Formula; Symmetry; Case; Functional; Calculated band gap [eV]
WTiNb2O8; No. 8; -1.5% uniaxial strain along [001]; DFT (r2SCAN); 0.0